Calculated properties

r2SCAN meta-GGA predicts that In2 S1 Sn1 (I-42d, #122) has a G-modulus of 18 GPa and an elastic modulus of 47 GPa.